Simulation summary

Crystal & Symmetry & System & Functional & Depth of the donor charge transition level from the CBM [eV] & Distance of the deepest charge transition level from the closer band edge [eV] \\
\hline
magnesium methanide & Fm-3m & $\mathrm{Pt_{i}}$ center & r2SCAN, against HSE06's band edges & 0.24 & 0.59 \\